{"formula": "BeSiCS", "case": "sheet", "xc": "PBE+D3(BJ)", "remark": "doubtful", "electron affinity χ [eV]": 4.09}
{"formula": "GaS", "case": "neutral V_{Ga} in a sheet, 36-atom supercell", "xc": "DFT-PBE", "thickness t measured between outermost atomic centres [angstrom]": 4.704, "average nearest-neighbor outward relaxation at the defect site [angstrom]": 0.117, "max. displacement of host atoms [angstrom]": 0.797}
{"formula": "GeSiO4", "sg": "Pmmm", "xc": "DFT-PBE", "hole effective mass (harmonic mean over directions) [m₀]": 1.350}
{"formula": "LaYNb2O8", "sg": "P2", "xc": "DFT-PBEsol", "enthalpy of formation [eV atom⁻¹]": -3.27}